MACE-MPA-0 (machine-learned potential) gives MgAlIn2 (space group I-4m2) (+3% biaxial strain in the (001) plane) a lowest optical phonon frequency at Γ (imaginary shown as negative) of 81.02 cm⁻¹.
DFT-PBEsol predicts that Ca2CdSe2F2 (space group P-4m2, no. 115) has a lowest optical phonon frequency at Γ (imaginary shown as negative) of 60.29 cm⁻¹, a direction-averaged optical dielectric constant of 5.274 and an orientationally averaged refractive index in the long-wavelength limit of 2.296.